ZnRb2GeS4 [I-42m]
functional: r2SCAN meta-GGA
minimum optical phonon frequency ω_min at the Γ point (imaginary modes negative): 53.98 cm^-1

ZrSi3C4 [P-4m2]
functional: DFT (PBEsol)
minimum optical phonon frequency ω_min at the Γ point (imaginary modes negative): 125.2 cm^-1